Computed values

Compound & Symmetry & Case & Method & Remark & Result \\
\hline
Ru(0001), with a quarter layer of O in hcp hollows (2×2) & - & band of the skeletal bend at N bonded to two C and two Ru (mixed with the antisymmetric Ru-N stretch of N bonded to two C and two Ru; the 2nd highest in wavenumber of 3 such; one mode per cell) at the reacting site after the step Ti(NMe2)4 → Ti(NMe2)3* + NMe2*, 1.0 nm² cell & rev-vdW-DF2 & not checked against measurements; the product may have lower forms & out-of-plane IR intensity per cell 0.1 km/mol \\
a bilayer of MoSSe (S-Mo-Se from the bottom) on MoSSe (Se-Mo-S from the bottom) sliding from AbA BcB to AbA CaC stacking & - & under a vertical pressure of 1 GPa, sites lettered from the bottom, anions in capitals & optB86b-vdW & not checked against measurements; sensitive to the choice of valence shells & shear domain wall energy (Frenkel-Kontorova model) 1.108 eV/nm; Frenkel-Kontorova tensile soliton energy 1.778 eV/nm; Frenkel–Kontorova width of a tensile-type domain wall 5.17 nm \\
H-precovered Si$_{0.75}$Ge$_{0.25}$(001)-(2×1), reaction site excepted, under −1.0% epitaxial strain to match Si & - & reaction Cl* + H* → HCl(g) (recombinative desorption) at neighbouring atoms of two dimers in one row (Si-Cl and Ge-H), 2.36 nm² cell & r²SCAN+rVV10 & one random arrangement of the alloy; the saddle may be that of another motion & R(Cl-H) in the transition-state geometry, new bond 1.29 Å; d(Ge–H) at the TS (bond cleaved) 4.81 Å; d(Si–Cl) at the TS (bond cleaved) 3.69 Å; minimum possible magnitude of the imaginary frequency at the saddle point 126 cm⁻¹ \\
monoclinic HfO2 & P21/c & Pd on Hf's site, charge +1, spin 1/2, about C1 symmetry & DD-PBE0 on HSE06 geometries & - & summed spin population Σρ(Hf) -0.02 electrons; summed spin population Σρ(O) 0.96 electrons; summed spin population Σρ(Pd) 0.06 electrons \\
fluorinated α-Al$_2$O$_3$(0001), θ(F) = 10.2 nm⁻² & - & ligand transfer F* + BCl3 → Cl* + BFCl2, which hands Cl to a top Al atom (originally bonded to 2 O and 2 F; already with 2 Cl in place of as many F), 1.37 nm² cell & HSE06-D3(BJ)//r²SCAN+rVV10 & not checked against measurements; the starting surface has a lower form & adsorption energy of the reactant in the initial state, negative when bound -0.53 eV \\
diamond-cubic germanium & - & S$_{Ge}$, in its lowest form at each charge & r²SCAN & - & lowest principal value of the force dipole tensor at defect charge q = 0 (positive when it dilates the crystal) -2.5 eV; intermediate principal elastic dipole component, charge 0 (sign convention: positive = expansive) -2.5 eV; largest eigenvalue of the defect force-dipole tensor at charge 0 (positive when the defect expands the lattice) 9.8 eV \\
fluorinated β-Ga$_2$O$_3$(010) with 11.6 F/nm² & - & reaction Ga* + F* + CF3COOH(g) → Ga(CF3COO)* + HF(g) at a top Ga atom (originally bonded to 3 F and 2 O), 1.37 nm² cell & r²SCAN+rVV10 & not checked against measurements; the surface is metastable, as it has a lower form & ΔE$_{uptake}$ of the ligand -1.01 eV \\
Ruddlesden-Popper Ba4Ti3O10 & - & stress-free, space group Fmm2, the ideal Ruddlesden-Popper cell's axes a ≤ b, single domain at 0 K and fixed strain & LDA & the same calculation in r2SCAN+rVV10 missed its lab check; functionals disagree over twofold along one direction; the cell is polar, so this may be a frozen ferroelectric's response & static dielectric tensor component ε$_{aa}$ 128; ε$_b$(0) 128; static permittivity ε$_c$ 37.1 \\
amorphous oxide with a metal composition of In:Ga:Zn = 1:1:4 & - & O atom (bonded to 1 In and 3 Zn; 3.93 Å from the defect) at interstitial H (charge -1; as a hydroxyl; nearest metals Zn at 2.4 Å, Ga at 2.6 Å, Zn at 2.6 Å, Ga at 2.7 Å and Zn at 2.8 Å) & HSE06 on r²SCAN geometries & such values missed their lab check; a learned potential made the glass; the structure isn't a minimum in HSE06; it may ionize in a larger cell; metals trap two of the electrons, and in HSE06 such forms are almost never as stable as charge +1; includes a lasting rearrangement of the glass & ¹⁷O quadrupole coupling C_Q (eQV_zz/h) -2.06 MHz \\
amorphous SiO$_2$ with an amorphous HfO$_2$ overlayer & - & Hf atom (bonded to 5 O at 1.93 to 2.36 Å; 4.0 Å from the defect's centre; 0.7 Å into the amorphous HfO2 from the interface) at an O vacancy with added H (charge +3; 0.9 Å into the amorphous HfO2 from the interface) in a stack & r²SCAN ΔSCF on HSE06 geometries & atoms' shifts narrowly missed their lab check; one small model of the interface; includes a wider rearrangement of the stack; atoms move off their sites; the passivant doesn't stay bonded at the defect; the frozen core made Hf's shifts 21% too large in test molecules & ΔBE (Hf 4f, same atom, with defect minus without) 1.02 eV \\
bare SnO$_2$ rutile (110) surface & - & N atom (in C2H6N; bonded to 2 C, and to Sn of the surface) of reacted HfCp(NMe2)3 (split into C9H17HfN2 (on O) and C2H6N (on Sn)), coverage 0.78 per nm² & HSE06 ΔSCF on r²SCAN+rVV10 geometries & not checked against measurements; other products may be lower & core-level N 1s binding-energy shift relative to N bonded to 2 C and Hf in gaseous HfCp(NMe2)3, a mean over 3 such atoms 0.78 eV \\
thermal atomic layer deposition of Cu on Cu(111) using Cu(hfac)2 followed by SiH(CH$_3$)$_3$ & - & doses: 10 Pa for 2 s then 100 Pa for 10 s, with 5 s purges, hfac: hexafluoroacetylacetonate & a mean-field microkinetic model on rev-vdW-DF2 (worse than guessing on published processes) & this model missed its lab check; the precursor already loosens a ligand as it lands; the model has no sink for the precursor's carbon, so any that stays limits growth; rests on which adsorbates are assumed to crowd each other & minimum ALD-window substrate temperature (50–400 °C scanned) 50 °C \\
reaction between adsorbed Al(CH3CH(CH2)CH3)3 and adsorbed RuCl4 yielding Al(CH3CH(CH2)CH3)3Cl and RuCl3 adsorbates on aluminum-terminated RuAl(100) & - & - & rev-vdW-DF2 & this method puts whole depositions too far uphill; a bond is so stretched that an adsorbate may be little more than its pieces & ΔE$_{rxn}$ (species adsorbed separately) -0.13 eV \\
reaction Ir(CH2CHCHCH2)(Cp)* → Ir(cyclo[CCHCHCHCH])(CH2CHCHCH2)* + H* on Ir(211) & - & - & r²SCAN+rVV10//rev-vdW-DF2 & the same calculation in rev-vdW-DF2 missed its lab check & energy barrier for the surface reaction from the adsorbed initial state 0.30 eV; energy of the activated complex relative to the reactant in the gas phase -4.81 eV \\
Co & P63/mmc & cleavage through a sheet of V on Co sites in the (0001) plane, 4.78 V per nm² or 1 per 4 primitive cells of the plane, neutral cell, cut between atomic planes 1.98 Å apart & r²SCAN+rVV10 on rescaled PBEsol geometries & not checked against measurements & relative change in peak traction with respect to the pure crystal, estimated at the PBEsol peak opening -3.8 % \\
amorphous Ga-Zn mixed oxide with a molar Ga-to-Zn ratio of 1:2 & - & O atom (neighbours Ga at 1.83 Å (which has 4 O), Ga at 1.84 Å (4 O), Zn at 1.97 Å (4 O)), defect-free, quenched sample 2, 1 eV broadening, energy scale calibrated to ZnO's measured peak & LAK with a full core hole on r²SCAN geometries & not checked against measurements; a learned potential made the glass & O K-edge absorption cross section at the 1st of 4 peaks 1.04 Mb; peak absorption cross section at the oxygen K edge (2nd peak out of 4) 0.94 Mb; O K-edge XAS peak height (absolute cross section, 3rd of 4 peaks) 0.48 Mb; O K-edge absorption cross section at the 4th of 4 peaks 0.47 Mb \\
MgZn7Se8 & F-43m & interstitial N, an ordered alloy & DD-RSH-CAM & a lower state may be missing; this method missed its lab check & highest thermodynamically stable charge state 1 e; lowest thermodynamically stable charge state -1 e \\
α-cristobalite SiO$_2$(101) surface with a single-silanol density of 4.9 nm⁻² & - & reaction O-Ta(NMe2)4* + OH → O-Ta(NMe2)3(OH)* + NMe2 (ligand's substitution by a radical; following O-H* + Ta(NMe2)5 → O-Ta(NMe2)4* + HNMe2; the grafted Ta is bonded to one O of the surface), 1.63 nm² cell & r²SCAN+rVV10 & the saddle may be that of another motion & Bader charge on the reacting Ta atom in the transition state 2.81 e; Bader charge on the reacting N atom in the transition state -0.81 e; Bader charge on the reacting O atom in the transition state -1.22 e \\
polar orthorhombic (Pca21) HfO2 with Ga on 9.38% of the cation sites and V on 9.38% of the cation sites & - & stress-free, one quasi-random Hf26Ga3V3O64 cell, single domain, axis 1 the long one and 3 along the polarization as counted from fluorite & PBEsol & not checked against measurements & elastic stiffness coefficient c44 (Voigt notation) 69 GPa; elastic stiffness coefficient c55 (Voigt notation) 40 GPa; elastic stiffness coefficient c66 (Voigt notation) 79 GPa \\
LaAlO$_3$ (amorphous) & - & reaction La-O + H2 → La-H + H-O of one molecule with one La-O bond, at one 2.68 Å bond picked as typical, with the attacked La bonded to 6 O, and the leaving O to 1 Al and 3 La at angles of 92°, 100° and 141° to the bond, at the transition state & r²SCAN+rVV10 & a learned potential made the glass; other bonds change too; the attacked bond doesn't fully break & attacked-La Bader charge 2.14 e; Bader charge q(O) of the leaving atom -1.43 e; q$_{Bader}$(attacking H of the molecule) -0.59 e; partial charge (Bader) on the transferred H 0.53 e \\
CH$_3$CHCH$_3$(a) → CH$_3$CHCH$_2$(a) + H(a) on TiN(100)-N/Ti & - & - & r²SCAN+rVV10//rev-vdW-DF2 & the same calculation in rev-vdW-DF2 missed its lab check & energy barrier for the surface reaction from the adsorbed initial state 1.35 eV \\
Ti3SiC2 & P63/mmc & Rh on Ti's site, the lowest of the inequivalent sites & RPBE on r²SCAN geometries & not checked against measurements & solution energy of Rh relative to bulk Rh and bulk Ti 2.01 eV \\
O vacancy holding one H in amorphous In-Ge oxide (In:Ge = 5:1) & - & charge +1, with H bonded to In at 1.71 Å, and 2.56 Å from the nearest O & r²SCAN & a learned potential made the glass; this method's wavenumbers just missed their lab check & ω$_{max}$ of H (harmonic) 1837 cm⁻¹; Q$_B$(H) -0.34 e \\
O vacancy with 2 N in place of 2 O beside it near the interface of orthorhombic Hf0.5Zr0.5O2(100) on amorphous Al2O3 & - & 0.0 Å into the amorphous Al2O3 from interface 1 & HSE06 & one site in one model; involves a charge at which two N have bonded as N2 or its anion; the defect moves or rebonds away from this site; a nearby site is lower; a lower state of another sort isn't counted; includes a wider rearrangement of the stack; its depth differs with its charge; this method missed its lab check & trap energy above the o-Hf$_{0.5}$Zr$_{0.5}$O$_2$ valence band maximum, +6/+4 transition 2.33 eV \\
CH$_3$CH(CH$_3$)OH* → CH$_3$CH(CH$_3$)O* + H* on Mo(110) precovered with 10.7 O/nm² & - & 1.12 nm² cell & harmonic transition-state theory on optB88-vdW//rev-vdW-DF2 & the same calculation in rev-vdW-DF2 missed its lab check on clean surfaces' barriers; the layer has a lower arrangement that the search missed; any barrier to entering the layer is left out; may be too fast, as any rise to the separated fragments isn't counted & log10 of the reactive sticking coefficient at 300 °C, neglecting site blocking by the layer 0.0 \\
wurtzite GaN & P63mc & Ca on Ga's site next to a vacancy of Ga, net spin 1 μB at charge -1 and 2 μB at charge -2, in a metastable form at charge -2 & HSE06 & one charge is never the lowest (negative U); the pair isn't bound at some charges & total mass-weighted distortion ΔQ (-1/-2) 3.25 amu^½ Å; max. atomic displacement, -1/-2 0.32 Å \\
CH$_3$ adsorbed on the Rh(211) surface with 7.5 preadsorbed CH$_3$ per nm² & - & 1.07 nm² cell & rev-vdW-DF2 & - & net Bader charge of the adsorbate -0.14 e; work function change upon adsorption, ΔΦ 0.02 eV; highest harmonic wavenumber of the adsorbate 3069 cm⁻¹ \\
amorphous In-Ga mixed oxide with a molar In-to-Ga ratio of 1:1 & - & In atom (with a share of the trapped electrons; neighbours O at 2.12, 2.14, 2.16, 2.18 and 2.20 Å; nearest metal Ga at 3.04 Å; 2.37 Å from the defect) at an O vacancy (charge 0; the missing O was bonded to 3 In and 1 Ga; nearest metals In at 1.7 Å, In at 2.0 Å, In at 2.4 Å, Ga at 2.4 Å and Ga at 3.4 Å) & r²SCAN & not checked against measurements; a learned potential made the glass; with the core hole its sign may differ & In 1s XPS binding energy shift (initial-state approximation) referenced to the mean of all In sites in the defect-free film 0.15 eV; initial-state ΔBE(In 1s) vs. the same atom without the defect 0.23 eV \\
InF$_3$(01$\bar{1}$2) & - & ligand transfer F* + BBr3 → Br* + BFBr2, which hands Br to a top In atom (originally bonded to 6 F), 1.17 nm² cell & ωB97M-V//r²SCAN+rVV10 & r2SCAN+rVV10 missed its lab check on barriers; no saddle was found & forward activation barrier starting from the adsorbed reactant 0.34 eV \\
bixbyite indium oxide & Ia$\bar{3}$ & Ag$_{In}$, on the In site with 6 O neighbours at a mean 2.18 Å, net spin 1 μB at charge +1 and 0 μB at charge 0, in a metastable form at charge 0 & HISS & such values missed their lab check & luminescence band width at 0 K for capture of an electron by the defect with charge +1 0.51 eV \\
orthorhombic tantalum(V) nitride & - & Sc$_{Ta}$, on the 4c site with 6 N neighbours at a mean 2.08 Å & r²SCAN with HSE06 band edges & - & highest thermodynamically stable charge state 3 e \\
aqueous conversion of [Fe(C3H2O4)3]³⁻ (octahedral, sextet, ligand bound by 6 carboxyl O) to [Fe(C3H2O4)3(H2O)]³⁻ (octahedral, sextet, ligand bound by 5 carboxyl O) & - & balanced by liquid water; ligand, in any protonation state: malonate & PBE0-D3(BJ)/SMD//B3LYP-D4 with no outer waters & not checked against measurements & standard Gibbs free energy change at 25 °C 29.5 kJ/mol \\